{"compound": "monoclinic Sc6AsS5", "space_group": "C2/m", "system": "Ti incorporated on the Sc sublattice (site 2 of 2), 16.7% Ti", "method": "LDA", "mean density of states in a window of roughly ±0.4 eV centred on E_F [states/eV per atom]": 0.470}
{"compound": "cubic Pt7Cu", "space_group": "Fm-3m", "system": "Sn incorporated on the Pt sublattice (next to 2 Cu and 10 Pt), 1 in 28", "method": "HSE06", "remark": "doubtful", "substitution energy [eV]": -1.73}
{"compound": "orthorhombic lanthanum tantalate", "space_group": "Cmc21", "system": "Nb incorporated on the Ta sublattice, 1 in 4", "method": "HSE06", "theoretical maximum bandgap in the neighbourhood of the Fermi energy [eV]": 4.812, "theoretical energy gap between occupied and unoccupied states [eV]": 4.812}
{"compound": "tetragonal Al2S2Se", "space_group": "I41md", "method": "r2SCAN", "ΔH_f [eV/atom]": -1.18}